Calculated properties

| crystal | system | method | remark | E_f at the electrode's EF (O2 molecule reference) [eV] |
|---|---|---|---|---|
| interstitial O in a stack of amorphous HfO2 and amorphous SiO2 between TiN(001) electrodes with 1.7 more O per nm² | 10.9 Å from the electrode's outer plane at interface 2 (with the amorphous SiO2) and 0.1 Å from the boundary between the oxides, in the amorphous HfO2, 8.6×10¹³ per cm² | DFT-r2SCAN | one site in one model; the defect moves or rebonds away from this site; includes a wider rearrangement of the stack; a lone defect's would differ; only one void was searched; not checked against measurements | -4.11 |